Simulation summary

compound & space group & functional & result \\
\hline
BaCd2As2S6 & Cmce & r2SCAN+rVV10 & nearest neighbours (As–S) 2.25 Å; nearest neighbours (Cd–S) 2.57 Å; nearest neighbours (Ba–S) 3.26 Å \\
CdPtF6 (cadmium platinum fluoride) & P-31c & r2SCAN & nearest neighbours (Pt–F) 1.94 Å; nearest neighbours (Cd–F) 2.23 Å \\
L12 PuPb3 & - & r2SCAN & nearest neighbours (Pu–Pb) 3.44 Å \\
EuLu2Te4 (europium lutetium telluride) & P2/m & r2SCAN+rVV10 & nearest neighbours (Lu–Te) 2.97 Å; nearest neighbours (Eu–Te) 3.18 Å \\
Y6OsBr10 (yttrium osmium bromide) & P-1 & r2SCAN+rVV10 & nearest neighbours (Y–Os) 2.53 Å; nearest neighbours (Y–Br) 2.76 Å \\
EuIrIn4 & Pmma & r2SCAN & nearest neighbours (Ir–In) 2.61 Å; nearest neighbours (Eu–Ir) 3.11 Å \\
intermetallic Cu7Zn2Al2 & Imm2 & r2SCAN & nearest neighbours (Cu–Cu) 2.41 Å; nearest neighbours (Cu–Al) 2.43 Å; nearest neighbours (Cu–Zn) 2.45 Å \\
Co2Ni4Ga2C (cobalt nickel gallium carbide) & P4/mmm & r2SCAN & nearest neighbours (Co–C) 1.84 Å; nearest neighbours (Ni–C) 1.86 Å; nearest neighbours (Ni–Ga) 2.49 Å; nearest neighbours (Ni–Ni) 2.49 Å \\